crystal & space group & system & method & remark & result \\
\hline
Sc8C3N & R-3m & interstitial Al & r2SCAN meta-GGA & for that concentration alone & single-atom aluminum binding energy in the host -2.04 eV \\
Ce4Ni3Ga16 & P4/mmm, No. 123 & - & r2SCAN meta-GGA & - & cell volume per atom 18.1 A^3/atom \\